Relaxed structures from a DFT study of these cases:
- a Ga vacancy with added 3 H near the interface of amorphous Al2O3 on β-Ga2O3(-201)
- a Ga vacancy near the interface of amorphous Al2O3 on β-Ga2O3(-201)

They can include metastable forms and reference structures, such as a clean host or a free molecule. Learned potentials proposed many of the starting structures, and made any amorphous part.

A periodic cell (Al48Ga59H3O162, charge +4, net moment 2 μB), relaxed in r2SCAN:
272
Lattice="10.5862 0 0 0.3246 10.5813 0 0 0 25.3893" pbc="T T T"
Al 0.438 9.933 -0.002
Ga 5.948 8.678 0.124
Ga 3.655 6.66 0.183
Ga 9.858 2.249 0.324
Ga 7.792 0.141 0.395
Ga 1.673 4.22 0.45
O 3.357 4.861 0.798
O 5.418 6.944 0.768
O 7.588 9.069 1.024
O 9.564 0.464 1.149
O 0.958 2.657 1.074
O 0.383 5.506 1.055
O 8.376 6.128 1.124
O 4.747 9.951 1.079
O 6.641 1.433 1.246
O 3.861 1.908 1.221
O 6.182 4.022 1.153
O 2.589 7.693 1.247
O 10.466 8.486 1.267
O 1.827 10.429 1.279
O 8.777 3.377 1.366
Ga 6.431 5.875 1.982
Ga 4.323 3.758 2.051
Ga 3.192 9.272 2.117
Ga 2.064 1.592 2.206
Ga 1.016 7.177 2.183
Ga 8.677 8.006 2.152
Ga 5.055 0.78 2.383
Ga 9.358 4.938 2.433
Ga 7.254 2.888 2.456
Ga 10.827 10.104 2.588
O 2.745 3.207 3.132
O 4.924 5.298 3.109
O 7.107 7.337 3.132
O 9.876 6.703 3.222
O 3.305 0.374 3.27
O 5.497 2.498 3.305
O 7.661 4.614 3.34
O 2.037 6.041 3.394
O 4.26 8.198 3.392
O 1.476 8.822 3.358
O 9.259 9.423 3.436
O 0.619 1.055 3.475
O 10.492 3.93 3.543
O 6.429 10.251 3.504
O 8.303 1.767 3.596
Ga 3.755 6.498 3.871
Ga 1.634 4.362 4.007
Ga 5.971 8.518 3.958
Ga 7.788 0.083 4.092
Ga 10 2.257 4.094
Ga 3.191 0.483 5.109
Ga 5.396 2.584 5.139
Ga 9.748 6.862 5.076
Ga 7.581 4.721 5.171
Ga 1.374 8.931 5.175
O 4.87 0.934 5.748
O 9.26 5.203 5.735
O 0.825 7.278 5.737
O 7.049 3.065 5.785
O 3.652 6.592 5.806
O 3.04 9.418 5.755
O 7.687 0.226 5.947
O 2.069 1.69 5.927
O 4.236 3.784 5.857
O 1.486 4.487 5.887
O 6.43 5.9 5.945
O 8.592 8.014 5.918
O 5.84 8.671 5.869
O 9.872 2.391 5.962
O 10.812 10.129 5.984
Ga 2.679 3.226 6.843
Ga 4.834 5.347 6.773
Ga 0.499 1.139 6.921
Ga 8.136 1.988 6.943
Ga 1.887 6.209 6.902
Ga 7.053 7.447 6.915
Ga 4.092 8.319 6.885
Ga 9.212 9.561 6.906
Ga 6.249 10.403 6.902
Ga 10.282 4.134 6.956
O 3.156 4.958 7.853
O 5.259 7.074 7.924
O 2.527 7.736 7.943
O 7.436 9.18 7.941
O 9.339 0.775 7.951
O 6.627 1.315 7.996
O 0.939 2.919 7.952
O 8.694 3.549 8.009
O 0.373 5.633 8.012
O 4.708 9.854 8.004
O 1.544 0.117 8.182
O 8.042 6.391 8.232
O 10.213 8.513 8.187
O 3.738 2.239 8.274
O 5.751 4.272 8.329
Ga 1.346 8.994 8.516
Ga 9.758 6.815 8.72
Ga 3.242 0.505 8.75
Ga 5.519 2.463 8.772
Ga 7.525 4.724 8.801
Ga 3.738 4.449 9.481
Ga 5.199 7.208 9.748
Ga 9.195 0.97 9.781
Ga 0.823 3.111 9.789
Ga 7.308 9.392 9.776
O 9.01 9.855 10.309
O 0.3 1.427 10.365
O 2.517 3.501 10.432
O 6.845 7.711 10.4
O 4.662 5.613 10.504
O 1.289 9.127 10.45
O 5.841 0.011 10.592
O 3.093 0.56 10.649
O 7.995 2.113 10.601
O 5.242 2.786 10.626
O 10.177 4.22 10.616
O 9.776 6.979 10.611
O 7.456 4.911 10.694
O 4.026 8.343 10.694
H 2.03 8.561 10.726
H 3.777 7.702 11.429
Ga 9.996 8.809 11.508
Ga 1.333 0.363 11.578
Ga 8.616 3.6 11.64
Ga 6.482 1.516 11.667
Ga 3.538 2.428 11.724
Ga 7.799 6.667 11.718
Ga 4.677 10.007 11.659
Ga 5.716 4.566 11.796
Ga 10.592 5.659 11.767
O 0.599 7.488 12.505
O 10.701 10.299 12.487
O 1.975 1.837 12.637
O 8.534 8.199 12.595
O 4.732 1.168 12.712
O 6.92 3.285 12.732
O 4.129 3.988 12.682
O 1.316 4.763 12.73
H 2.796 8.668 12.715
O 7.562 0.444 12.824
O 9.034 5.43 12.809
O 6.303 6.113 12.758
O 2.911 9.641 12.829
O 9.736 2.606 12.851
O 3.469 6.978 12.886
O 5.7 8.94 12.859
Ga 9.266 0.899 13.356
Ga 0.85 3.081 13.368
Ga 2.985 5.285 13.378
Ga 7.394 9.36 13.443
Ga 5.132 7.321 13.55
O 0.954 7.951 13.68
Al 4.685 1.208 14.527
Al 6.884 3.38 14.545
Al 9.099 5.522 14.642
Al 2.794 9.725 14.681
O 6.311 1.752 14.966
O 4.485 10.178 15.031
O 1.277 0.331 15.139
O 8.532 3.878 15.079
O 9.103 0.989 15.194
O 0.858 3.094 15.23
O 5.665 4.541 15.189
O 2.862 5.029 15.177
O 10.754 5.836 15.18
O 3.547 2.321 15.313
O 7.98 6.702 15.335
O 7.297 9.507 15.284
O 5.324 7.41 15.38
Al 0.741 7.485 15.58
O 2.355 8.3 15.573
O 10.023 8.719 15.653
Al 6.403 6.076 15.93
Al 1.897 1.768 15.995
Al 4.072 3.914 16.041
Al 7.308 0.697 16.112
Al 1.27 4.734 16.226
Al 9.541 2.742 16.27
Al 5.548 9.092 16.262
Al 10.506 10.398 16.27
Al 8.399 8.317 16.473
O 5.734 0.213 17.128
O 0.102 1.489 17.104
O 7.905 2.28 17.058
O 10.393 4.119 17.213
O 1.234 6.991 17.287
O 8.728 10.265 17.282
O 2.61 4.144 17.354
O 6.84 5.251 17.414
O 6.734 8.141 17.387
O 4.043 9.193 17.428
Al 2.403 8.441 17.465
O 1.085 9.669 17.53
O 2.645 1.173 17.562
O 5.049 3.486 17.646
O 9.167 7.16 17.74
Al 4.152 0.288 17.954
Al 6.912 3.408 18.105
Al 1.106 0.64 18.302
Al 8.093 5.914 18.413
Al 3.757 4.116 18.687
Al 10.701 7.374 18.68
Al 7.673 0.515 18.776
Al 10.16 4.109 18.946
O 8.402 4.244 19.004
O 6.612 1.922 19.214
Al 6.619 8.28 19.161
O 2.231 8.036 19.405
O 4.123 5.573 19.618
O 10.664 5.757 19.566
O 4.361 0.497 19.708
O 7.573 9.634 19.739
O 9.12 0.842 19.842
O 7.435 6.804 19.771
O 4.952 8.352 19.766
O 0.458 2.896 19.865
O 10.281 8.617 19.897
O 1.044 0.252 19.957
O 3.451 2.966 19.992
Al 3.628 7.198 20.102
Al 5.183 2.107 20.326
Al 1.929 3.115 20.843
Al 1.2 9.139 20.841
Al 4.406 9.735 20.803
Al 10.548 1.345 20.989
O 5.791 3.744 20.962
Al 9.001 9.522 20.96
Al 4.98 5.302 21.335
Al 0.291 5.828 21.32
Al 7.932 6.465 21.441
O 1.628 4.684 21.686
O 2.869 9.451 21.717
O 9.212 5.234 21.838
O 4.038 6.866 21.785
O 0.912 7.37 21.92
O 10.54 10.252 21.882
O 5.379 1.502 22
O 1.541 1.849 21.963
O 8.623 8.002 21.954
O 6.349 6.232 22.102
O 5.499 9.34 22.115
O 9.441 2.211 22.202
O 8.111 10.571 22.27
O 4.248 4.403 22.75
Al 6.133 0.089 22.759
Al 5.584 3.16 22.787
Al 5.444 7.646 22.837
Al 8.858 3.743 22.903
Al 9.206 0.648 23.228
Al 2.621 4.764 23.187
O 7.173 3.724 23.496
Al 3.088 9.421 23.533
Al 1.726 1.723 23.698
Al 0.975 7.389 23.683
Al 8.599 8.249 23.721
O 6.886 7.956 23.992
O 3.048 0.536 24.077
O 2.04 3.407 24.155
O 2.17 6.156 24.185
O 9.872 7.017 24.2
O 4.231 8.16 24.172
O 1.498 8.974 24.21
O 0.205 1.026 24.324
O 5.257 2.433 24.418
O 9.755 4.123 24.39
O 9.378 9.716 24.373
O 6.207 10.508 24.509
O 8.237 1.661 24.638
Al 4.478 0.979 25.131
Al 6.812 2.889 25.149
Al 9.583 5.64 25.27

A periodic cell (Al48Ga59H3O162, charge +2), relaxed in r2SCAN:
272
Lattice="10.5862 0 0 0.3246 10.5813 0 0 0 25.3893" pbc="T T T"
Al 0.458 9.937 -0.001
Ga 5.969 8.681 0.108
Ga 3.67 6.66 0.176
Ga 9.874 2.253 0.328
Ga 7.817 0.141 0.397
Ga 1.678 4.236 0.426
O 3.364 4.863 0.806
O 5.437 6.943 0.764
O 7.592 9.079 1.037
O 0.97 2.677 1.084
O 0.389 5.521 1.054
O 8.383 6.134 1.129
O 4.757 9.944 1.086
O 9.582 0.468 1.166
O 3.87 1.907 1.219
O 6.195 4.019 1.153
O 6.65 1.424 1.258
O 2.606 7.687 1.256
O 10.479 8.486 1.279
O 1.843 10.429 1.289
O 8.793 3.375 1.383
Ga 6.44 5.875 1.985
Ga 4.329 3.756 2.053
Ga 3.206 9.27 2.122
Ga 2.073 1.595 2.205
Ga 1.026 7.175 2.19
Ga 8.684 8.008 2.153
Ga 5.068 0.774 2.38
Ga 9.368 4.936 2.432
Ga 7.262 2.883 2.458
Ga 10.836 10.102 2.594
O 2.757 3.202 3.145
O 4.93 5.298 3.109
O 7.113 7.338 3.137
O 9.879 6.701 3.229
O 3.313 0.374 3.275
O 5.502 2.498 3.309
O 7.664 4.615 3.341
O 2.044 6.033 3.398
O 4.269 8.192 3.399
O 1.483 8.82 3.369
O 9.265 9.422 3.443
O 0.627 1.058 3.479
O 10.499 3.927 3.55
O 6.435 10.248 3.514
O 8.31 1.762 3.602
Ga 3.76 6.493 3.885
Ga 1.641 4.356 4.018
Ga 5.977 8.516 3.971
Ga 7.794 0.08 4.107
Ga 10.006 2.255 4.107
Ga 3.184 0.483 5.117
Ga 5.389 2.583 5.145
Ga 9.736 6.861 5.085
Ga 7.571 4.722 5.176
Ga 1.363 8.932 5.19
O 4.867 0.929 5.747
O 9.255 5.195 5.73
O 0.82 7.271 5.731
O 7.048 3.059 5.778
O 3.642 6.584 5.814
O 3.037 9.412 5.751
O 2.057 1.686 5.932
O 4.221 3.782 5.856
O 1.479 4.481 5.896
O 6.408 5.905 5.927
O 8.579 8.016 5.919
O 5.834 8.671 5.877
O 7.682 0.224 5.958
O 9.867 2.383 5.972
O 10.796 10.133 5.984
Ga 4.828 5.339 6.792
Ga 0.488 1.133 6.945
Ga 2.669 3.217 6.859
Ga 1.872 6.206 6.916
Ga 7.036 7.446 6.924
Ga 4.078 8.316 6.9
Ga 9.203 9.56 6.929
Ga 6.239 10.401 6.921
Ga 8.128 1.984 6.96
Ga 10.27 4.131 6.974
O 3.143 4.948 7.865
O 5.24 7.072 7.93
O 2.511 7.733 7.944
O 9.327 0.766 7.976
O 6.609 1.318 7.991
O 0.925 2.912 7.968
O 8.684 3.548 8.003
O 0.349 5.642 8.009
O 7.431 9.181 7.958
O 4.691 9.854 8.004
O 1.542 0.098 8.177
O 8.019 6.369 8.196
O 10.212 8.496 8.178
O 3.727 2.224 8.267
O 5.751 4.252 8.292
Ga 1.335 8.983 8.562
Ga 9.718 6.811 8.735
Ga 3.227 0.498 8.78
Ga 5.505 2.457 8.789
Ga 7.507 4.712 8.806
Ga 3.712 4.431 9.501
Ga 9.186 0.937 9.826
Ga 0.8 3.095 9.82
Ga 5.161 7.213 9.768
Ga 7.308 9.384 9.812
O 9.017 9.818 10.347
O 0.299 1.399 10.376
O 2.503 3.473 10.434
O 6.817 7.702 10.386
O 4.681 5.583 10.473
O 1.272 9.136 10.463
O 5.822 0.006 10.598
O 7.984 2.107 10.602
O 5.218 2.78 10.623
O 10.179 4.237 10.613
O 9.619 6.947 10.594
O 3.081 0.556 10.662
O 7.433 4.883 10.675
O 3.995 8.331 10.712
H 1.954 8.524 10.785
H 3.753 7.693 11.484
Ga 1.324 0.351 11.633
Ga 9.987 8.764 11.614
Ga 6.459 1.521 11.681
Ga 8.611 3.616 11.65
Ga 7.825 6.658 11.676
Ga 4.639 9.979 11.668
Ga 3.518 2.43 11.762
Ga 5.696 4.58 11.824
Ga 10.611 5.686 11.787
O 0.57 7.418 12.353
O 10.682 10.29 12.534
O 8.481 8.191 12.624
O 4.711 1.171 12.727
O 1.951 1.846 12.652
O 6.897 3.282 12.734
O 4.113 3.983 12.698
O 1.317 4.725 12.728
O 7.542 0.449 12.825
O 9.723 2.594 12.829
O 9.018 5.393 12.783
O 6.353 6.102 12.752
O 3.608 6.87 12.769
O 2.834 9.661 12.825
H 2.38 8.751 12.856
O 5.679 8.945 12.861
Ga 9.242 0.905 13.374
Ga 0.821 3.083 13.412
Ga 2.949 5.31 13.392
Ga 5.166 7.302 13.541
O 1.289 7.759 13.547
Ga 7.365 9.373 13.455
Al 4.663 1.242 14.553
Al 6.869 3.402 14.553
Al 9.073 5.538 14.612
Al 2.789 9.772 14.673
O 6.295 1.78 14.978
O 4.473 10.201 15.008
O 8.516 3.899 15.063
O 10.714 5.872 15.117
O 1.256 0.342 15.165
O 9.091 1.008 15.2
O 0.77 3.065 15.249
O 5.647 4.572 15.187
O 2.834 5.083 15.199
O 3.507 2.352 15.334
O 7.969 6.721 15.328
Al 0.734 7.555 15.309
O 7.277 9.525 15.286
O 5.317 7.424 15.372
O 2.36 8.334 15.54
O 10.004 8.751 15.592
Al 6.401 6.101 15.938
Al 1.84 1.794 16.035
Al 4.035 3.953 16.047
Al 7.289 0.725 16.146
Al 9.587 2.775 16.239
Al 5.545 9.116 16.245
Al 10.481 10.4 16.268
Al 1.268 5.012 16.364
Al 8.413 8.341 16.466
O 7.931 2.319 17.044
O 5.675 0.23 17.079
O 0.095 1.472 17.137
O 10.402 4.175 17.216
O 1.249 6.877 17.151
O 8.705 10.279 17.279
O 2.611 4.219 17.391
O 6.864 5.264 17.407
O 6.732 8.143 17.372
Al 2.405 8.389 17.383
O 4.031 9.181 17.409
O 1.047 9.591 17.531
O 2.61 1.151 17.573
O 5.048 3.516 17.626
O 9.201 7.193 17.737
Al 4.126 0.28 17.948
Al 6.922 3.42 18.091
Al 1.076 0.562 18.326
Al 8.126 5.936 18.394
Al 10.78 7.393 18.642
Al 3.778 4.125 18.693
Al 7.77 0.561 18.852
Al 10.162 4.109 18.943
O 8.41 4.266 19.012
Al 6.624 8.296 19.143
O 6.607 1.941 19.176
O 2.229 7.918 19.296
O 10.698 5.756 19.541
O 4.18 5.567 19.627
O 4.374 0.495 19.702
O 7.438 6.814 19.749
O 7.546 9.649 19.734
O 4.948 8.355 19.756
O 9.14 0.703 19.901
O 0.447 2.882 19.856
O 10.341 8.587 19.905
O 1.172 0.221 19.982
O 3.47 2.968 19.992
Al 3.639 7.185 20.077
Al 5.211 2.099 20.306
Al 1.927 3.083 20.819
Al 4.411 9.736 20.79
Al 10.509 1.307 20.92
Al 1.204 9.18 20.857
Al 9.051 9.614 20.87
O 5.811 3.739 20.975
Al 5.013 5.306 21.331
Al 0.319 5.834 21.292
Al 7.965 6.495 21.411
O 1.647 4.67 21.664
O 2.891 9.401 21.718
O 9.238 5.248 21.828
O 4.062 6.864 21.773
O 0.953 7.351 21.928
O 8.655 8.032 21.905
O 10.59 10.244 21.92
O 5.407 1.5 21.994
O 1.556 1.843 21.957
O 6.386 6.243 22.091
O 5.499 9.346 22.115
O 9.48 2.217 22.237
O 8.137 10.542 22.322
Al 6.154 0.083 22.752
Al 5.608 3.16 22.773
O 4.278 4.419 22.763
Al 5.466 7.649 22.817
Al 8.889 3.748 22.894
Al 9.242 0.659 23.219
Al 2.636 4.758 23.162
O 7.196 3.724 23.496
Al 3.107 9.409 23.524
Al 1.734 1.721 23.675
Al 0.988 7.385 23.678
Al 8.622 8.304 23.653
O 6.915 7.977 23.976
O 3.059 0.529 24.072
O 2.058 3.405 24.148
O 2.179 6.139 24.19
O 9.877 7.048 24.192
O 4.252 8.147 24.173
O 1.524 8.962 24.225
O 0.232 1.029 24.351
O 5.273 2.435 24.414
O 9.762 4.15 24.399
O 9.406 9.73 24.397
O 6.208 10.508 24.51
O 8.253 1.671 24.663
Al 4.486 0.983 25.12
Al 6.83 2.893 25.138
Al 9.588 5.674 25.261

A periodic cell (Al48Ga59H3O162, charge +3, net moment 1 μB), relaxed in r2SCAN:
272
Lattice="10.5862 0 0 0.3246 10.5813 0 0 0 25.3893" pbc="T T T"
Al 0.458 9.932 -0.001
Ga 5.974 8.678 0.113
Ga 3.675 6.658 0.171
Ga 9.879 2.251 0.327
Ga 7.82 0.137 0.395
Ga 1.684 4.232 0.425
O 3.369 4.862 0.807
O 5.441 6.942 0.77
O 7.594 9.079 1.045
O 0.974 2.676 1.089
O 6.203 4.016 1.147
O 0.393 5.518 1.053
O 8.388 6.132 1.129
O 4.762 9.944 1.085
O 9.584 0.467 1.169
O 3.876 1.906 1.219
O 6.655 1.423 1.257
O 2.613 7.684 1.255
O 10.483 8.485 1.279
O 1.847 10.428 1.288
O 8.808 3.372 1.392
Ga 4.338 3.755 2.046
Ga 6.45 5.874 1.979
Ga 3.212 9.27 2.114
Ga 2.081 1.594 2.2
Ga 1.033 7.172 2.179
Ga 8.692 8.006 2.15
Ga 5.075 0.775 2.374
Ga 7.27 2.884 2.45
Ga 9.378 4.936 2.427
Ga 10.843 10.103 2.591
O 2.769 3.2 3.147
O 4.942 5.295 3.11
O 7.124 7.334 3.142
O 9.889 6.701 3.226
O 3.322 0.375 3.271
O 5.512 2.499 3.304
O 7.674 4.616 3.339
O 2.049 6.039 3.4
O 4.273 8.198 3.4
O 1.492 8.82 3.363
O 9.276 9.419 3.448
O 0.637 1.055 3.483
O 6.438 10.254 3.517
O 8.312 1.769 3.607
O 10.505 3.936 3.557
Ga 3.769 6.495 3.867
Ga 1.651 4.358 4.006
Ga 5.985 8.518 3.958
Ga 7.801 0.081 4.092
Ga 10.013 2.258 4.09
Ga 3.197 0.488 5.105
Ga 5.403 2.588 5.134
Ga 9.753 6.866 5.074
Ga 7.588 4.725 5.167
Ga 1.381 8.934 5.176
O 9.264 5.208 5.739
O 0.83 7.282 5.741
O 4.874 0.941 5.753
O 7.055 3.071 5.787
O 3.659 6.592 5.807
O 3.046 9.424 5.758
O 7.693 0.228 5.949
O 2.077 1.692 5.932
O 4.244 3.786 5.86
O 1.495 4.489 5.889
O 6.437 5.903 5.946
O 8.598 8.016 5.922
O 5.846 8.673 5.871
O 9.88 2.393 5.961
O 10.819 10.132 5.988
Ga 2.686 3.229 6.844
Ga 4.843 5.348 6.779
Ga 0.503 1.143 6.924
Ga 8.141 1.992 6.94
Ga 1.895 6.21 6.901
Ga 7.058 7.45 6.918
Ga 4.098 8.321 6.883
Ga 9.216 9.566 6.91
Ga 6.253 10.406 6.901
Ga 10.288 4.137 6.954
O 3.163 4.958 7.857
O 5.262 7.076 7.925
O 2.532 7.739 7.942
O 7.436 9.182 7.943
O 9.341 0.778 7.953
O 6.631 1.317 7.996
O 0.941 2.922 7.954
O 8.702 3.551 8.01
O 0.38 5.636 8.012
O 4.711 9.858 8.005
O 1.55 0.12 8.182
O 8.049 6.392 8.232
O 10.218 8.516 8.184
O 3.744 2.246 8.279
O 5.763 4.271 8.325
Ga 1.35 8.997 8.516
Ga 9.764 6.818 8.72
Ga 3.246 0.51 8.755
Ga 5.529 2.465 8.779
Ga 7.533 4.726 8.805
Ga 3.732 4.433 9.486
Ga 5.187 7.207 9.75
Ga 9.18 0.975 9.785
Ga 0.809 3.115 9.792
Ga 7.293 9.398 9.779
O 8.999 9.855 10.301
O 0.29 1.428 10.359
O 2.503 3.498 10.434
O 6.836 7.711 10.393
O 1.282 9.131 10.445
O 4.653 5.61 10.497
O 5.826 0.021 10.589
O 3.083 0.563 10.649
O 7.977 2.12 10.596
O 5.226 2.796 10.626
O 10.163 4.228 10.613
O 9.781 6.986 10.606
O 7.447 4.916 10.694
O 4.014 8.343 10.692
H 2.022 8.566 10.726
H 3.766 7.704 11.429
Ga 9.982 8.811 11.508
Ga 1.319 0.365 11.58
Ga 8.603 3.605 11.645
Ga 6.468 1.521 11.68
Ga 3.522 2.43 11.735
Ga 7.78 6.673 11.724
Ga 4.662 10.014 11.667
Ga 5.701 4.57 11.802
Ga 10.581 5.666 11.77
O 0.592 7.5 12.508
O 10.679 10.307 12.476
O 1.956 1.841 12.633
O 8.517 8.206 12.589
O 4.714 1.171 12.717
O 6.904 3.289 12.731
O 4.11 3.995 12.68
O 1.301 4.763 12.728
H 2.764 8.669 12.701
O 7.554 0.441 12.813
O 9.726 2.604 12.839
O 9.017 5.442 12.802
O 6.28 6.121 12.752
O 5.692 8.937 12.844
O 2.875 9.641 12.815
O 3.452 6.981 12.879
Ga 9.253 0.9 13.369
Ga 0.834 3.082 13.38
Ga 2.966 5.291 13.384
Ga 7.38 9.366 13.453
Ga 5.111 7.33 13.554
O 0.9 7.978 13.692
Al 4.655 1.196 14.549
Al 6.868 3.379 14.554
Al 9.077 5.536 14.641
Al 2.746 9.725 14.676
O 6.288 1.752 14.948
O 4.441 10.153 14.99
O 1.244 0.341 15.127
O 8.521 3.889 15.051
O 9.085 1.003 15.194
O 0.835 3.1 15.234
O 5.645 4.545 15.179
O 2.84 5.029 15.177
O 10.733 5.846 15.174
O 3.514 2.316 15.321
O 7.95 6.71 15.325
O 7.267 9.51 15.283
O 5.294 7.409 15.38
Al 0.699 7.499 15.593
O 2.314 8.302 15.573
O 9.98 8.732 15.662
Al 6.379 6.079 15.929
Al 1.853 1.759 16.019
Al 4.047 3.911 16.044
Al 7.244 0.715 16.155
Al 1.246 4.748 16.236
Al 9.519 2.748 16.256
Al 5.501 9.105 16.261
Al 10.452 10.41 16.298
Al 8.358 8.341 16.486
O 5.629 0.234 17.046
O 7.872 2.324 17.01
O 0.073 1.495 17.108
O 10.366 4.127 17.205
O 1.202 6.987 17.287
O 8.673 10.294 17.287
O 2.586 4.158 17.361
O 6.823 5.255 17.408
O 6.7 8.158 17.386
O 4.004 9.194 17.423
Al 2.369 8.446 17.485
O 1.043 9.672 17.533
O 2.594 1.17 17.575
O 5.024 3.502 17.626
O 9.138 7.163 17.739
Al 4.104 0.291 17.96
Al 6.887 3.402 18.097
Al 1.047 0.635 18.351
Al 8.076 5.905 18.412
Al 3.744 4.118 18.688
Al 10.674 7.355 18.685
Al 7.763 0.545 18.885
Al 10.142 4.085 18.941
O 8.385 4.236 18.997
O 6.593 1.919 19.169
Al 6.617 8.287 19.165
O 2.254 8.018 19.391
O 4.136 5.566 19.621
O 10.653 5.731 19.557
O 4.366 0.489 19.706
O 7.551 9.634 19.748
O 0.456 2.857 19.828
O 7.421 6.796 19.766
O 4.952 8.351 19.768
O 9.152 0.702 19.894
O 10.323 8.585 19.903
O 1.178 0.224 19.987
O 3.457 2.957 19.983
Al 3.64 7.191 20.106
Al 5.197 2.092 20.308
Al 1.921 3.07 20.821
Al 1.237 9.155 20.821
Al 4.409 9.733 20.804
Al 10.516 1.284 20.94
Al 9.057 9.602 20.894
O 5.802 3.733 20.956
Al 5.002 5.296 21.333
Al 0.303 5.812 21.31
Al 7.955 6.481 21.432
O 1.634 4.653 21.663
O 2.897 9.405 21.738
O 9.224 5.23 21.838
O 4.063 6.852 21.788
O 0.946 7.331 21.922
O 8.652 8.019 21.913
O 10.592 10.227 21.917
O 5.407 1.491 21.99
O 1.55 1.836 21.962
O 6.376 6.226 22.105
O 5.509 9.336 22.117
O 9.482 2.206 22.235
O 8.14 10.54 22.32
Al 6.157 0.076 22.754
Al 5.603 3.15 22.771
O 4.267 4.397 22.751
Al 5.468 7.642 22.829
Al 8.884 3.73 22.901
Al 9.244 0.65 23.224
Al 2.63 4.749 23.161
O 7.19 3.713 23.489
Al 3.105 9.406 23.536
Al 1.735 1.714 23.68
Al 0.99 7.379 23.673
Al 8.624 8.292 23.663
O 6.917 7.968 23.983
O 3.058 0.525 24.079
O 2.055 3.399 24.15
O 2.18 6.132 24.187
O 9.881 7.039 24.192
O 4.254 8.143 24.18
O 1.522 8.954 24.229
O 0.232 1.022 24.352
O 5.269 2.429 24.411
O 9.76 4.138 24.403
O 9.404 9.724 24.4
O 6.214 10.505 24.511
O 8.256 1.669 24.663
Al 4.487 0.977 25.12
Al 6.826 2.884 25.132
Al 9.591 5.666 25.259
